Relaxed structures from a DFT study of a free-standing (101) film of 8 cation layers cut from polar orthorhombic (Pca21) Hf0.5Zr0.5O2; polar axis c, Hf and Zr in alternate planes, with 1 × (O replaced by NH) on each face per 37 Å² cell

They can include metastable forms, forms that only their symmetry keeps from distorting, and reference structures, such as a clean host or a free molecule. Many lattices were held, and may come from another functional. Learned potentials proposed many of the starting structures, and made any amorphous part.

A film (2 H, 8 Hf, 2 N, 30 O and 8 Zr atoms), relaxed in r2SCAN+rVV10:
50
Lattice="5.0387 0 0 0 7.3042 0 0 0 29.2" pbc="T T F"
H 2.743 2.239 6.997
N 2.081 1.996 7.732
O 4.437 3.059 7.837
O 2.347 5.693 7.981
Hf 1.345 0.131 8.301
Zr 0.988 4.058 8.323
O 4.94 5.955 8.374
Zr 3.605 2.177 9.509
O 0.283 1.094 9.724
O 2.64 0.186 9.829
O 2.379 3.885 9.821
Hf 3.588 5.6 9.848
O 4.928 3.938 10.208
O 4.701 6.427 11.39
O 2.721 2.08 11.517
O 2.328 5.607 11.647
Zr 1.247 0.346 11.654
Hf 1.392 3.709 11.776
O 0.276 2.056 12.305
O 2.392 0.245 13.346
O 0.309 4.58 13.296
Zr 3.708 5.743 13.319
O 2.685 3.708 13.481
Hf 3.697 1.863 13.586
O 4.863 0.086 13.96
O 2.696 5.694 15.116
O 4.755 2.66 15.151
Zr 1.337 3.865 15.198
O 2.387 1.798 15.32
Hf 1.353 7.28 15.396
O 0.276 5.519 15.946
O 0.258 0.746 16.949
O 2.467 3.79 16.866
Zr 3.706 2.012 17.064
Hf 3.7 5.374 17.239
O 2.657 7.211 17.15
O 4.812 3.636 17.824
Zr 1.283 0.026 18.79
O 2.556 1.905 18.793
O 4.618 6.202 18.902
O 2.252 5.287 18.951
Hf 1.235 3.525 19.373
O 0.136 1.674 19.596
O 2.245 0.023 20.535
Hf 3.549 1.542 20.723
Zr 3.653 5.527 20.69
O 0.167 4.329 20.796
O 2.704 3.389 20.944
N 4.349 7.176 21.778
H 0.235 7.108 22.203

A film (2 H, 8 Hf, 2 N, 30 O and 8 Zr atoms), relaxed in r2SCAN+rVV10:
50
Lattice="5.0387 0 0 0 7.3042 0 0 0 28.9" pbc="T T F"
H 2.751 2.237 6.981
N 2.089 1.995 7.717
O 4.446 3.054 7.822
O 2.356 5.692 7.969
Hf 1.353 0.131 8.288
Zr 0.996 4.056 8.307
O 4.948 5.955 8.353
Zr 3.614 2.174 9.493
O 0.294 1.093 9.711
O 2.651 0.186 9.814
O 2.39 3.883 9.804
Hf 3.597 5.599 9.827
O 4.938 3.938 10.19
O 4.714 6.423 11.367
O 2.734 2.08 11.502
Zr 1.251 0.348 11.643
O 2.342 5.608 11.627
Hf 1.407 3.712 11.757
O 0.289 2.063 12.284
O 2.413 0.242 13.328
O 0.329 4.587 13.277
Zr 3.724 5.744 13.295
O 2.702 3.714 13.46
Hf 3.71 1.867 13.562
O 4.891 0.09 13.919
O 4.769 2.667 15.122
O 2.725 5.695 15.102
Zr 1.35 3.869 15.178
O 2.408 1.801 15.294
Hf 1.378 7.282 15.361
O 0.3 5.531 15.922
O 2.479 3.787 16.845
O 0.281 0.758 16.901
Zr 3.733 2.018 17.039
O 2.68 7.225 17.128
Hf 3.713 5.376 17.21
O 4.834 3.647 17.768
Zr 1.294 0.039 18.748
O 2.604 1.935 18.798
O 2.301 5.265 18.929
O 4.637 6.221 18.87
Hf 1.245 3.517 19.325
O 0.139 1.668 19.52
O 2.203 0.019 20.5
Hf 3.568 1.497 20.694
O 0.126 4.307 20.709
Zr 3.665 5.575 20.666
N 2.624 3.348 21.136
O 4.354 7.173 21.633
H 1.982 3.481 21.919

A film (2 H, 8 Hf, 2 N, 30 O and 8 Zr atoms), relaxed in r2SCAN+rVV10:
50
Lattice="5.0387 0 0 0 7.3042 0 0 0 28.7" pbc="T T F"
H 3.294 5.721 6.982
N 2.518 5.766 7.633
O 4.644 2.905 7.827
O 0.074 5.681 8.075
Hf 1.307 0.073 8.26
Zr 1.215 3.982 8.259
O 2.095 1.961 8.366
O 4.529 0.47 9.151
Zr 3.825 2.313 9.606
Hf 3.792 5.787 9.603
O 2.524 4.113 9.923
O 0.029 4.03 10.049
O 2.018 6.919 10.011
O 2.533 1.95 11.401
O 0.02 1.854 11.55
O 4.475 6.397 11.452
Hf 1.29 3.653 11.712
Zr 1.258 0.179 11.873
O 1.945 5.492 12.314
O 4.49 3.976 12.753
Hf 3.784 2.024 13.232
Zr 3.794 5.786 13.366
O 2.523 0.349 13.562
O 1.979 3.089 13.614
O 0 0.233 13.663
O 4.462 2.592 15.078
O 2.526 5.462 15.06
O 0.009 5.343 15.167
Hf 1.266 7.174 15.344
Zr 1.268 3.646 15.469
O 1.934 1.683 15.953
O 4.494 0.166 16.412
Hf 3.767 5.491 16.839
Zr 3.8 2.014 16.995
O 2.523 3.838 17.171
O 1.976 6.586 17.24
O 5.036 3.742 17.32
O 2.52 1.669 18.669
O 4.466 6.037 18.705
O 5.02 1.583 18.802
Hf 1.269 3.352 19.119
Zr 1.231 7.18 19.083
O 1.945 5.202 19.554
O 4.615 3.678 20.335
Hf 3.688 1.687 20.422
Zr 3.763 5.565 20.482
O 2.524 0.011 20.629
O 2.142 2.834 20.884
N 4.944 7.24 21.093
H 0.706 7.253 21.718
